Computed values

Formula & Symmetry & System & Theory & Remark & Result & measured \\
\hline
RbKMnF$_6$ & F-43m, no. 216 & (110) face, 11.8 Å film & PBEsol & - & maximum spin magnetic moment on a single atom 2.487 Bohr magnetons & - \\
RuTlF$_6$ & R-3m, no. 166 & - & HSE06 & - & maximum spin magnetic moment on a single atom 2.270 Bohr magnetons & - \\
Sr$_2$Mn$_2$SnO$_8$ & C2/m, no. 12 & (110) face, 5.2 Å film & r2SCAN & doubtful: the result may have an error that comes from the set-up or the analysis & maximum spin magnetic moment on a single atom 2.413 Bohr magnetons & - \\
FeNb2O6 & C2/m & - & r2SCAN+rVV10 & - & maximum spin magnetic moment on a single atom 3.453 Bohr magnetons & FeNb2O6 (Pbcn): ordered moment 3.87 μB (for Fe, 4.2 K) \\
GdNbO4 & C2/c & - & HSEsol & - & maximum spin magnetic moment on a single atom 6.939 Bohr magnetons & - \\
Ba$_2$LaFeO$_6$ & Fm-3m, no. 225 & - & vdW-DF-cx & not the ground state & maximum spin magnetic moment on a single atom 2.355 Bohr magnetons & - \\
VZnGa$_2$ & - & (100)-oriented slab, about 9 Å thick, with Ti for the outermost V & HSE06 & doubtful & maximum spin magnetic moment on a single atom 1.880 Bohr magnetons & - \\
orthorhombic lanthanum indium oxide & - & substitutional rhenium on the indium site (Re$_{In}$), 1 in 8 & vdW-DF & doubtful: differences from other cells or methods may come from unequal k-meshes, smearings or other settings & maximum spin magnetic moment on a single atom 1.473 Bohr magnetons & - \\
iron(II) diphosphate & C2/m, no. 12 & - & PBEsol & - & maximum spin magnetic moment on a single atom 3.482 Bohr magnetons & - \\
ScNi$_2$AsO$_6$ & R3, no. 146 & - & r2SCAN & - & maximum spin magnetic moment on a single atom 1.633 Bohr magnetons & - \\
TiVCoAl & F-43m, no. 216 & (110) face, 4.2 Å film & PBEsol+SOC & - & maximum spin magnetic moment on a single atom 2.134 Bohr magnetons; largest orbital moment magnitude on any atom 0.030 Bohr magnetons & - \\
Rb$_4$K$_8$Tl$_4$SeCl$_{15}$ & Cm, no. 8 & - & r2SCAN+D3(BJ)-ATM & - & maximum spin magnetic moment on a single atom 0.576 Bohr magnetons & - \\